## Eu$_2$CuH$_6$ (space group #164)
PBEsol results
density ρ: 7.126 g/cm3
mean NN distance: 1.910 angstrom
cell length a: 4.993 angstrom
c-axis lattice parameter: 4.031 angstrom
avg. NN distance at the Cu site (6 neighbors): 1.766 angstrom

## BaNa$_2$HfSe$_4$ (space group #121)
PBEsol results
formation energy from the elements: -1.37 eV atom⁻¹

## C$_6$H$_6$BFO$_2$ (space group #14), under biaxial strain of +1% in the (010) plane
rVV10 results
remark: doubtful
average electron effective mass: 2.79 m_e

## Ag3SF2 (space group Immm)
LDA results
remark: doubtful: it includes the strain energy of another functional's geometry
formation energy from the elements: -0.73 eV atom⁻¹

## CrIr$_2$Ni$_9$ (space group #123), fixed CrFe$_2$Ni$_9$ cell
PBEsol results
C13: 256.4 GPa
C33: 421.3 GPa
C44: 181.6 GPa
maximum local spin moment: 1.671 μ_B
Poisson's ratio from the Hill-averaged bulk and shear moduli: 0.314
polycrystalline longitudinal elastic wave velocity v$_l$: 6.277 km s⁻¹

## Hf2FeN (space group P63/mmc), on the lattice of Hf2GaN
PBEsol+SOC results
computed electronic band gap: 0.00 eV

## SrAg4Ge3 (space group P4/mmm), on the lattice of SrZn4Ge3
HSE06 results
computed electronic band gap: 0.00 eV

## NbOs$_3$ (space group #221)
PBEsol results
density of states within about 0.2 eV of the Fermi energy: 1.045 states/eV per atom
mean Fermi velocity ⟨v$_F$⟩: 4.951 10⁵ m/s
G$_H$: 184.3 GPa
VRH Young's modulus: 472.1 GPa
C12: 268.6 GPa
C44: 225.5 GPa

## In$_2$GaTeSe$_2$ (space group #8), -2% uniaxial strain parallel to [100]
r2SCAN+D3(BJ) results
volume per atom: 29.6 Å³ per atom

## CoCrH$_6$ (space group #148)
PBEsol+DMFT results
largest long-lived d-shell local moment in the paramagnetic state: 3.250 μ_B
largest instantaneous d-electron local moment: 3.455 μ_B

## Cd$_2$SnGeAs$_4$ (space group #121), +3% [110]/[001] shear strain
LDA results
density of states within about 0.2 eV of the Fermi energy: 0.122 states/eV per atom

## ReWZr$_2$S$_8$ (space group #156)
rVV10 results
density of states within about 0.4 eV of the Fermi energy: 0.388 states/eV per atom

## InGe2Te3 (space group Immm)
r2SCAN results
d$_{max}$ from Ge to its first coordination shell: 3.053 angstrom

## rhombohedral LaFeO3 (space group R-3c), +1% uniaxial strain along [11-20]
LDA results
remark: doubtful: the cells may differ in a second way, such as a distortion that only some of them made, so their differences needn't come from the stated change
density of states within about 0.2 eV of the Fermi energy: 0.473 states/eV per atom
spin polarization P close to the Fermi level: -49.06 %

## ZnAl2Te4 (space group P-42m)
LDA results
G$_H$: 23.42 GPa
VRH Young's modulus: 59.19 GPa
C11: 60.97 GPa
C12: 35.36 GPa
C13: 30.22 GPa

## NiGeSe$_2$ (space group #129)
LDA results
density of states within about 0.2 eV of the Fermi energy: 0.429 states/eV per atom